Calculated properties

crystal	symmetry	theory	remark	result
tetragonal PbCrO₂	P4/mmm	PET-OMat-S (machine-learned potential)	-	bulk modulus 108 GPa
L12 VRh₃	-	SevenNet-0 (machine-learned potential)	without LO-TO splitting	highest zone-center phonon frequency 186 cm-1